Calculated properties

| Crystal | Space group | Theory | ∂P_a/∂T at constant strain at 300 K [MPa/K] | ∂P_b/∂T at constant strain at 300 K [MPa/K] | c-axis thermal pressure coefficient at 300 K [MPa/K] |
|---|---|---|---|---|---|
| Ca4IrO6 | R-3c | r2SCAN | 4.1 | 4.1 | 5.6 |